Simulation summary

SnGe7 in P-43m was studied in r2SCAN+rVV10, where its rigidity modulus equals 48 GPa and its modulus of elasticity equals 116 GPa. MgBa2O2F2 in I4/mmm, tetragonal was studied in r²SCAN, where its rigidity modulus equals 37 GPa and its modulus of elasticity equals 96 GPa. Al3LiP2Te2 in P-4m2, tetragonal was studied in r2SCAN+rVV10, where its rigidity modulus equals 23 GPa and its modulus of elasticity equals 60 GPa. Within r²SCAN, HfAlTe in P4/nmm, tetragonal is found to have a rigidity modulus of 49 GPa and a modulus of elasticity of 124 GPa. Within r2SCAN+rVV10, La4Sb2O in I4/mmm, tetragonal is found to have a rigidity modulus of 32 GPa and a modulus of elasticity of 84 GPa. VSb2I2 in P-3m1, trigonal was studied in r2SCAN+D3, where its rigidity modulus equals 13 GPa and its modulus of elasticity equals 33 GPa. Within r²SCAN, LiNbO3-type magnesium metastannate is found to have a rigidity modulus of 99 GPa and a modulus of elasticity of 250 GPa. Nb9NaC6Se6 in P-31m, trigonal was studied in r²SCAN, where its rigidity modulus equals 46 GPa and its modulus of elasticity equals 115 GPa. Sn2Pt15Ta2Tm in I4/mmm, tetragonal was studied in r²SCAN, where its rigidity modulus equals 87 GPa and its modulus of elasticity equals 232 GPa. Hf2MgN3 in P-3m1, trigonal was studied in r²SCAN, where its rigidity modulus equals 158 GPa and its modulus of elasticity equals 382 GPa. AlZr3 in I4/mmm, tetragonal was studied in r²SCAN, where its rigidity modulus equals 50 GPa and its modulus of elasticity equals 128 GPa. In experiments on AlZr3 (L1_2, Pm-3m), the Young's modulus is 135 GPa. Within GGA-PBEsol, Cu4S3 in P6_3/m, hexagonal is found to have a rigidity modulus of 14 GPa and a modulus of elasticity of 40 GPa. Tl4Nb2S11 in C2 was studied in r²SCAN, where its rigidity modulus equals 6 GPa and its modulus of elasticity equals 15 GPa. Ni8Co3Mo in R-3m, rhombohedral was studied in r²SCAN, where its rigidity modulus equals 87 GPa and its modulus of elasticity equals 230 GPa. hP12-tungsten diboride was studied in r²SCAN, where its rigidity modulus equals 238 GPa and its modulus of elasticity equals 578 GPa. Within r²SCAN, magnesium germanium phosphide in Pna2_1, orthorhombic is found to have a rigidity modulus of 35 GPa and a modulus of elasticity of 89 GPa.